cubic Mg2HfPt (space group F-43m) | DFT-r2SCAN | nearest neighbours (Mg–Hf) 2.84 Å | nearest neighbours (Mg–Mg) 2.84 Å | nearest neighbours (Mg–Pt) 2.84 Å
orthorhombic Y2AuS (space group Cmcm) | DFT-r2SCAN | nearest neighbours (Y–S) 2.74 Å | nearest neighbours (Y–Au) 2.90 Å
triclinic Na2FeGeCl6 (space group P1) | r2SCAN+U | nearest neighbours (Fe–Cl) 2.41 Å | nearest neighbours (Ge–Cl) 2.52 Å | nearest neighbours (Na–Cl) 2.72 Å
tetragonal Rh4Ga3Si (space group I4/mmm) | DFT-r2SCAN | nearest neighbours (Rh–Ga) 2.54 Å | nearest neighbours (Rh–Si) 2.54 Å
orthorhombic Ca8Al2Ge (space group Immm) | DFT-r2SCAN | nearest neighbours (Ca–Ge) 3.00 Å | nearest neighbours (Ca–Al) 3.32 Å | nearest neighbours (Ca–Ca) 3.35 Å
InGa3Sb4 (space group P-43m) | r2SCAN+rVV10 | nearest neighbours (Ga–Sb) 2.66 Å | nearest neighbours (In–Sb) 2.78 Å
monoclinic Na2CaCeBr8 (space group P2/m) | r2SCAN+rVV10 | nearest neighbours (Ca–Br) 2.77 Å | nearest neighbours (Ce–Br) 2.77 Å | nearest neighbours (Na–Br) 2.81 Å
triclinic C7H7ClN2S (space group P-1) | r2SCAN+rVV10 | nearest neighbours (H–N) 1.01 Å | nearest neighbours (C–H) 1.08 Å | nearest neighbours (C–N) 1.33 Å | nearest neighbours (C–C) 1.38 Å | nearest neighbours (C–S) 1.70 Å | nearest neighbours (C–Cl) 1.74 Å
K2LiCoF6 (space group Immm) | r2SCAN+U | nearest neighbours (Co–F) 1.91 Å | nearest neighbours (Li–F) 2.04 Å | nearest neighbours (K–F) 2.79 Å
tetragonal VMnNi2 (space group P4/mmm) | DFT-r2SCAN | nearest neighbours (Ni–Ni) 2.53 Å | nearest neighbours (V–Mn) 2.53 Å
orthorhombic Ca4GaSnN2 (space group Amm2) | DFT-r2SCAN | nearest neighbours (Ca–N) 2.36 Å | nearest neighbours (Ga–Sn) 2.87 Å
rhombohedral Ra2PCl (space group R-3m) | r2SCAN+rVV10 | nearest neighbours (Ra–P) 3.27 Å | nearest neighbours (Ra–Cl) 3.47 Å
β-TlB3O5 | DFT-r2SCAN | nearest neighbours (B–O) 1.35 Å | nearest neighbours (Tl–O) 2.67 Å
monoclinic NaTbSiS4 (space group P2_1/m) | DFT-r2SCAN | nearest neighbours (Si–S) 2.09 Å | nearest neighbours (Tb–S) 2.74 Å | nearest neighbours (Na–S) 2.88 Å
Sc4GaTe2Se (space group P2/m) | DFT-r2SCAN | nearest neighbours (Sc–Ga) 2.67 Å | nearest neighbours (Sc–Se) 2.77 Å | nearest neighbours (Sc–Te) 2.93 Å
tetragonal Fe2Rh4ZnGa (space group P4/mmm) | DFT-r2SCAN | nearest neighbours (Fe–Rh) 2.58 Å | nearest neighbours (Rh–Ga) 2.58 Å | nearest neighbours (Rh–Zn) 2.59 Å
Zr2RhPt9 (space group P4/mmm) | DFT-r2SCAN | nearest neighbours (Zr–Pt) 2.79 Å | nearest neighbours (Pt–Pt) 2.81 Å | nearest neighbours (Rh–Pt) 2.81 Å
monoclinic ScHf5N5 (space group C2/m) | DFT-r2SCAN | nearest neighbours (Hf–N) 2.20 Å | nearest neighbours (Sc–N) 2.24 Å
rhombohedral Sm2Mn2Fe15 (space group R-3m) | DFT-r2SCAN | nearest neighbours (Fe–Fe) 2.45 Å | nearest neighbours (Mn–Mn) 2.55 Å | nearest neighbours (Sm–Mn) 2.99 Å
tetragonal Ba2CaGa2O6 (space group I4/mmm) | DFT-r2SCAN | nearest neighbours (Ga–O) 1.90 Å | nearest neighbours (Ca–O) 2.47 Å | nearest neighbours (Ba–O) 2.76 Å
tetragonal Sc2Al (space group I4/mmm) | DFT-r2SCAN | nearest neighbours (Sc–Al) 2.97 Å
trigonal CsLiIn2I8 (space group P-3) | r2SCAN+rVV10 | nearest neighbours (In–I) 2.73 Å | nearest neighbours (Li–I) 2.96 Å | nearest neighbours (Cs–I) 4.22 Å
monoclinic Ti3Ga2Al (space group C2/c) | DFT-r2SCAN | nearest neighbours (Ti–Al) 2.66 Å | nearest neighbours (Ti–Ga) 2.69 Å
tetragonal RbNa2PS4 (space group P-42_1c) | r2SCAN+rVV10 | nearest neighbours (P–S) 2.05 Å | nearest neighbours (Na–S) 2.82 Å | nearest neighbours (Rb–S) 3.34 Å
orthorhombic Ti4ZnGa3 (space group Fmmm) | DFT-r2SCAN | nearest neighbours (Ti–Ga) 2.77 Å | nearest neighbours (Zn–Ga) 2.78 Å
tetragonal Nb4GaSb2 (space group I4/mcm) | DFT-r2SCAN | nearest neighbours (Ga–Ga) 2.49 Å | nearest neighbours (Nb–Ga) 2.69 Å | nearest neighbours (Nb–Sb) 2.85 Å
LaAu2Ge2 (space group P4/nmm) | DFT-r2SCAN | nearest neighbours (Au–Ge) 2.51 Å | nearest neighbours (La–Ge) 3.42 Å
rhombohedral Na3CaIn3Cl8 (space group R-3m) | r2SCAN+rVV10 | nearest neighbours (Ca–Cl) 2.73 Å | nearest neighbours (Na–Cl) 2.78 Å | nearest neighbours (In–Cl) 3.16 Å
Rh6IrPt (space group P4/mmm) | DFT-r2SCAN | nearest neighbours (Rh–Ir) 2.68 Å | nearest neighbours (Rh–Rh) 2.68 Å | nearest neighbours (Rh–Pt) 2.70 Å
TiNi4Pt (space group F-43m) | DFT-r2SCAN | nearest neighbours (Ni–Ni) 2.32 Å | nearest neighbours (Ni–Pt) 2.73 Å | nearest neighbours (Ti–Ni) 2.74 Å
Na3LaPu2S6 (space group C2/m) | DFT-r2SCAN | nearest neighbours (Pu–S) 2.81 Å | nearest neighbours (La–S) 2.88 Å | nearest neighbours (Na–S) 2.92 Å
monoclinic Rb3KAg2Sb2 (space group Pm) | r2SCAN+rVV10 | nearest neighbours (Ag–Sb) 2.69 Å | nearest neighbours (K–Sb) 3.63 Å | nearest neighbours (Rb–Sb) 3.64 Å | nearest neighbours (Rb–K) 3.66 Å | nearest neighbours (Rb–Rb) 3.69 Å